Au4Ag [C2/m], (110) surface, 10.3 Å film by PBEsol => electron work function 4.9 eV
rhombohedral MgZn6Se5Te2 [R3m], neutral vacant Zn site (site 2 of 6), supercell size: 42 atoms, reference: pure elements by AM05 (remark: doubtful: it includes the strain energy of another functional's geometry) => formation energy 1.7 eV
Sn4As3Se [Cmmm] by optPBE-vdW => mean density of states in a window of roughly ±0.4 eV centred on E_F 0.451 states/eV per atom
Y2Pt4InGa [P-3m1], (10-10) surface, 11.5 Å film by PET-OMAD-S (machine-learned potential) => surface energy γ 1.7 J/m2